First-principles data

BeCO₃ (P4₁22) by r2SCAN meta-GGA → formation energy from the elements -2.06 eV/atom [measured: BeCO3 (phase not stated): formation enthalpy = -1024 kJ/mol]
NaLiMg3Sn2 (C2/m) by r2SCAN meta-GGA → formation energy from the elements -0.30 eV/atom
TaC (P6₃/mmc) by DFT (PBE) → formation energy from the elements -0.25 eV/atom [measured: TaC (Fm-3m): formation enthalpy = -35 kcal/mol (298 K)]
LiCuI₂ (P3m1) by r2SCAN+rVV10 → formation energy from the elements -0.74 eV/atom
La₅Re₂N₉ (I4/mmm) by r2SCAN meta-GGA → formation energy from the elements -1.18 eV/atom
AgEuSeF (P4/nmm) by r2SCAN meta-GGA → formation energy from the elements -2.20 eV/atom
Ga₂SnTeSe₂ (P3m1) by r2SCAN+rVV10 → formation energy from the elements -0.46 eV/atom
Co₂ZnGa (I4/mmm) by r2SCAN meta-GGA → formation energy from the elements -0.07 eV/atom
KFeO₃ (Fd3̄m) by r2SCAN+U → formation energy from the elements -1.20 eV/atom
CsNiF₆ (P1̄) by r2SCAN+U → formation energy from the elements -1.65 eV/atom
LuReB₄ (Cmmm) by r2SCAN meta-GGA → formation energy from the elements -0.64 eV/atom
Zr(HPO₃)₂ (P3̄m1) by r2SCAN+D4 → formation energy from the elements -2.33 eV/atom
BaCu₂Sn₂ (C2/m) by r2SCAN meta-GGA → formation energy from the elements -0.38 eV/atom
LaBi₂O₄Cl (P4/mmm) by r2SCAN meta-GGA → formation energy from the elements -2.18 eV/atom
K₂NaAlH₅ (Pmm2) by r2SCAN meta-GGA → formation energy from the elements -0.29 eV/atom
Sc2V5O8 (C222) by r2SCAN+U → formation energy from the elements -2.69 eV/atom
Ba3Bi2O7 (I4/mmm) by r2SCAN meta-GGA → formation energy from the elements -2.12 eV/atom
CsRbO (Pnma) by r2SCAN meta-GGA → formation energy from the elements -1.05 eV/atom
Rb2Hg3In (R-3m) by r2SCAN meta-GGA → formation energy from the elements -0.22 eV/atom
MnF₄ (Fdd2) by r2SCAN+rVV10 → formation energy from the elements -2.49 eV/atom [measured: MnF4 (phase not stated): formation enthalpy = -1108 kJ/mol (298 K)]
SrHf₄O₉ (I4̄) by r2SCAN meta-GGA → formation energy from the elements -3.62 eV/atom
BaU₂Po₆ (Immm) by DFT (PBE) → formation energy from the elements -0.56 eV/atom
BaCuNiO₃ (P1̄) by r2SCAN meta-GGA → formation energy from the elements -1.55 eV/atom
Zr₃MoO₉ (P3̄) by r2SCAN+rVV10 → formation energy from the elements -3.20 eV/atom
Ir2MnAl (I4/mmm) by r2SCAN meta-GGA → formation energy from the elements -0.75 eV/atom
Cl2O·H2O (Imm2) by r2SCAN+D4 → formation energy from the elements -0.43 eV/atom
Ba3Fe2RhO9 (R-3m) by r2SCANh → formation energy from the elements -2.10 eV/atom
Li5CuS3 (Imm2) by r2SCAN meta-GGA → formation energy from the elements -1.29 eV/atom
Ba2Hg2O3I2 (C2/m) by DFT-LDA → formation energy from the elements -1.62 eV/atom
Rb₂PdS₂ (Immm) by r2SCAN+rVV10 → formation energy from the elements -1.07 eV/atom
Na2EuScO4 (R-3m) by r2SCAN meta-GGA → formation energy from the elements -2.78 eV/atom
Ca2Y2BeN4 (I4/mmm) by r2SCAN meta-GGA → formation energy from the elements -1.48 eV/atom